Task: estimate the PET-OMat-S+D3(BJ) (machine-learned potential) result for In3GaSe3S (Cm).
Answer: arithmetic mean of the Voigt and Reuss shear moduli 16.86 GPa, modulus of elasticity (Hill average) 42.49 GPa and isotropic Poisson ratio (VRH) 0.260

Task: estimate the PBEsol result for Sc3BiO6 (R3, #146).
Answer: arithmetic mean of the Voigt and Reuss shear moduli 68.16 GPa, modulus of elasticity (Hill average) 178.6 GPa, elastic stiffness constant C11 278.6 GPa, elastic stiffness constant C12 142.8 GPa, elastic stiffness constant C13 102.0 GPa and elastic stiffness constant C33 197.8 GPa

Q: What does MACE-MPA-0 (machine-learned potential) give for Sn3N4 (I-43d)?
A: The arithmetic mean of the Voigt and Reuss shear moduli is 39.65 GPa, the modulus of elasticity (Hill average) is 106.3 GPa, the elastic stiffness constant C11 is 136.1 GPa, the elastic stiffness constant C12 is 98.96 GPa, the elastic stiffness constant C44 is 65.48 GPa and the isotropic Poisson ratio (VRH) is 0.341.
In the lab, Sn3N4 (γ, spinel, Fd-3m) shows a shear modulus of 64 GPa (nanoindentation).

Task: estimate the MACE-MPA-0 (machine-learned potential) result for Co3PtPd8Ni4 (R3m, #160).
Answer: arithmetic mean of the Voigt and Reuss shear moduli 69.85 GPa, modulus of elasticity (Hill average) 185.5 GPa, elastic stiffness constant C11 296.2 GPa, elastic stiffness constant C12 133.8 GPa, elastic stiffness constant C13 110.6 GPa and elastic stiffness constant C33 312.3 GPa